Computed values

An O atom (neighbours Ga at 1.80 Å (which has 4 O), Zn at 1.95 Å (4 O), In at 2.08 Å (3 O); 1.72 Å from the defect) at an O vacancy (charge 0; the missing O was bonded to 3 In and 1 Ga; nearest metals In at 2.2 Å, Ga at 2.2 Å, In at 2.4 Å, In at 2.8 Å and In at 3.0 Å) in low-density amorphous structure of InGaZnO4 at 5.53 grams per cubic centimetre (broadened by 1 eV, energy scale aligned to the experimental peak of ZnO) was studied in r2SCAN with half a core hole (remark: not checked against measurements; a learned potential made the glass), where its O K-edge XAS peak cross-section (1st of 2 peaks) equals 1.27 Mb and its O K-edge absorption cross section at the 2nd of 2 peaks equals 0.70 Mb.